Simulation summary

According to DFT-HSE06, the (11-20) surface of ScMoO2 in R-3m (9.1 Å film) (remark: doubtful: a missing or small moment may come from starting with too little spin, or none) has a theoretical band gap E_g of 0.00 eV.

According to TASK, the (0 1 0) face of In₃Se₂S₂ in C2/m, No. 12 (7.7 Å thick film) has a theoretical band gap E_g of 2.75 eV.

At the optPBE-vdW level, the (10-11) face of BaMg₂Ag₂Ga₂ in R-3m, No. 166 (7.8 Å thick film) shows a theoretical band gap E_g of 0.00 eV.

At the DFT-r2SCAN level, the (1 1 0) face of ordered Ta₀.₅Nb₀.₅W in Fm-3m, No. 225 (4.5 Å thick film) shows a theoretical band gap E_g of 0.00 eV.

At the HSE12s level, the (1 0 0) face of Rh₈Pt in I4/mmm, No. 139 (8.1 Å thick film) shows a theoretical band gap E_g of 0.00 eV.

According to HSEsol, the (101) surface of Sr2Cu in I4/mcm (12.9 Å film) has a theoretical band gap E_g of 0.00 eV.

According to HISS, Sc₆IrAg₅ in Cmmm, No. 65 has a theoretical band gap E_g of 0.00 eV.

At the HSE06+D3 level, PdSe6I2 in P-1 shows a theoretical band gap E_g of 1.64 eV.

According to DFT-HSE06, a thin (10-10)-oriented layer of MgCu₃Zn₂ (thickness ≈ 11 Å) has a theoretical band gap E_g of 0.00 eV.

At the DFT-HSE06 level, the (11-20) face of Ba₂Pt₆GaAs in R-3m, No. 166 (13.4 Å thick film) shows a theoretical band gap E_g of 0.00 eV.

According to WC, the (10-10) surface of Sc2C in P-3m1 (14.2 Å film) has a theoretical band gap E_g of 0.00 eV.

According to DFT-PBEsol, the (10-10) surface of TiCoGe in P63mc (6.9 Å film) has a theoretical band gap E_g of 0.00 eV.

According to HISS, the (1 0 0) face of AlB₅N₆ in C2, No. 5 (7.9 Å thick film) has a theoretical band gap E_g of 4.29 eV.

At the DFT-HSE06 level, the (11-20) face of CoNiCu₂ in P-6m2, No. 187 (6.2 Å thick film) shows a theoretical band gap E_g of 0.00 eV.

At the HSE06+D3(BJ) level, a two-dimensional structure of Hf₂Zr₂S₅Te₃ in Pm, No. 6 (thickness 1 layer) (remark: doubtful: the gap is so narrow that the bands may be crossed or inverted) shows a theoretical band gap E_g of 0.07 eV.

At the HSE03 level, Ni2Ge3O8 in C2/m shows a theoretical band gap E_g of 3.78 eV.

According to DFT-r2SCAN, the (11-20) face of PtPd₂Ni₄ in R3m, No. 160 (5.3 Å thick film) has a theoretical band gap E_g of 0.00 eV.

At the r²SCAN+rVV10 level, NiPtAl₄ in P4/mmm, No. 123 shows a theoretical band gap E_g of 0.00 eV.

According to DFT-r2SCAN, the (010) surface of CoAl2TeO8 in Cmmm (9.5 Å film) (remark: doubtful: the gap is so narrow that the bands may be crossed or inverted) has a theoretical band gap E_g of 0.04 eV.

At the DFT-HSE06 level, HfTaRu₂ in Fm-3m, No. 225 shows a theoretical band gap E_g of 0.00 eV.

According to PBEsol+SOC, Fe₃Pd₅ in P4/mmm, No. 123 has a theoretical band gap E_g of 0.00 eV.

According to HSEsol, the (100) surface of MnAuAg in I4mm (5.0 Å film) has a theoretical band gap E_g of 0.00 eV.

At the WC level, the (1 1 0) face of CrMn₂Si in P4/mmm, No. 123 (3.9 Å thick film) (remark: doubtful) shows a theoretical band gap E_g of 0.00 eV.

At the DFT-HSE06 level, the (1 1 0) face of MnCo₃B₂ in Fmm2, No. 42 (5.4 Å thick film) shows a theoretical band gap E_g of 0.00 eV.

According to r²SCAN+SOC, Ta₂Sn in I4/mmm, No. 139 has a theoretical band gap E_g of 0.00 eV.

According to DFT-HSE06, KAgC₂ in P4/mmm, No. 123 has a theoretical band gap E_g of 3.33 eV.

According to DFT-r2SCAN, the (0 0 1) face of SrY₂F₈ in C2, No. 5 (10.3 Å thick film) has a theoretical band gap E_g of 7.39 eV.

According to DFT-HSE06, the (1 0 0) face of YFe₄As₂ in P4₂/mnm, No. 136 (3.6 Å thick film) has a theoretical band gap E_g of 0.00 eV.

At the HISS level, the (1 0 1) face of VWSn in I4/mmm, No. 139 (6.2 Å thick film) shows a theoretical band gap E_g of 0.00 eV.

At the DFT-PBEsol level, the (0 1 0) face of Sc₂WBiO₈ in Cmmm, No. 65 (3.4 Å thick film) shows a theoretical band gap E_g of 0.00 eV.

According to DFT-HSE06, ZrMoCr₂C₂ in P4mm, No. 99 has a theoretical band gap E_g of 0.00 eV.

According to DFT-HSE06, the (0001) face of hexagonal YH₃O₃ in P6₃/m, No. 176 (5.2 Å thick film) has a theoretical band gap E_g of 5.38 eV.